First-principles data

Within hybrid DFT (HSE06), TiTe (Pnma) is found to have a calculated band-gap energy of 0.1 eV.
Within r2SCAN+U, MnP2O7 (P63/m) is found to have a calculated band-gap energy of 2.4 eV.